| Formula | System | Theory | Result |
|---|---|---|---|
| Sc(Me-amd)Cp2 adsorbed on Al/Sc-terminated Al3Sc(111) | Me-amd: N,N'-dimethylacetamidinate | rev-vdW-DF2 | shortest C–Sc bond length between adsorbate and surface 2.54 Å; max. Sc-N bond length (adsorbate) 2.16 Å; max. C-N bond length (adsorbate) 1.45 Å; max. Sc-C bond length (adsorbate) 2.59 Å; longest C-C bond length in the adsorbate 1.50 Å |
| cyclo[C(CH2)CCCHCH] adsorbed on Sc/Si-terminated ScSi(010) (axes c < a < b) | - | rev-vdW-DF2 | shortest C–Sc bond length between adsorbate and surface 2.32 Å; shortest C–Si bond length between adsorbate and surface 1.94 Å; longest C-C bond length in the adsorbate 1.47 Å |